Computed values

Task: estimate the HSE06 result for Sr2SbBr in P4/mmm (remark: doubtful: it includes the strain energy of another functional's geometry).
Answer: E_f -1.61 eV/atom

Task: estimate the PBEsol+SOC result for Rb2AcYS4 in P2/m (remark: doubtful: it includes the strain energy of another functional's geometry).
Answer: E_f -1.86 eV/atom

Task: estimate the HSE06 result for Cs2RbZn3H9 in R-3m.
Answer: E_f -0.04 eV/atom

Q: What does MACE-MPA-0 (machine-learned potential) give for TiCr5Se6 in P-31m?
A: The E_f is -0.40 eV/atom.

Q: What does HSE06 give for LaTi2Ni in P4/mmm?
A: The E_f is 0.16 eV/atom.

Q: What does TPSS give for Fr2AsCl5 in I4mm?
A: The E_f is -1.39 eV/atom.

Q: What does WC give for CaAl2Si2-type BaMg2As2 (remark: doubtful: it includes the strain energy of another functional's geometry)?
A: The E_f is -0.97 eV/atom.

Task: estimate the r²SCAN result for CdGaPSe in R3m.
Answer: E_f -0.55 eV/atom

Task: estimate the PBEsol result for In2Au3P5 in R3m.
Answer: E_f 0.12 eV/atom

Task: estimate the LDA result for ScPt2Ga in P63/mmc (remark: doubtful: it includes the strain energy of another functional's geometry).
Answer: E_f -1.02 eV/atom

Task: estimate the HSE06 result for Ta3VPt4Al4 in P-43m.
Answer: E_f -0.78 eV/atom

Task: estimate the PBEsol result for MoRh3Ga2 in P4/mmm.
Answer: E_f -0.53 eV/atom